Crystal  Case  Functional  Remark  Binding energy (positive if they attract) (Fermi level at the conduction band's bottom) [eV]
m-hafnium(IV) oxide  Sn–Cu defect pair (Sn_Hf–Cu_i)  HSE06  some electrons of Sn_Hf–Cu_i(-3) may be the host's own; the host may rearrange around Sn_Hf–Cu_i(-3)  0.19